Calculated properties

When gaseous Nb(SH)3 (name: tris(sulfanyl)niobium) is calculated with ωB97M-V without VV10//ωB97X-D3(BJ), the dipole moment is 1.13 D.
We ran PBE0-D3(BJ) on gaseous WCl5(PMe3) and found that its dipole moment is 6.93 D, its orbital energy of the HOMO is -6.39 eV, its computed ΔE_HOMO-LUMO is 2.41 eV, its zero-point vibrational energy (ZPVE) is 319.7 kJ/mol, its S⦵(298 K) is 557 J/(mol K) and its harmonic wavenumber of the most intense infrared absorption is 346 cm^-1.
We ran PBE0-D3(BJ) on gaseous ScCl2(OH) and found that its dipole moment is 3.02 D, its orbital energy of the HOMO is -8.86 eV, its computed ΔE_HOMO-LUMO is 6.26 eV, its zero-point vibrational energy (ZPVE) is 38.8 kJ/mol, its S⦵(298 K) is 343 J/(mol K) and its harmonic wavenumber of the most intense infrared absorption is 4002 cm^-1.
We ran PBE0-D3(BJ) on gaseous Ti(MeCp)Et3 and found that its dipole moment is 0.91 D, its orbital energy of the HOMO is -6.67 eV, its computed ΔE_HOMO-LUMO is 5.57 eV, its zero-point vibrational energy (ZPVE) is 796.1 kJ/mol, its S⦵(298 K) is 564 J/(mol K) and its harmonic wavenumber of the most intense infrared absorption is 3021 cm^-1.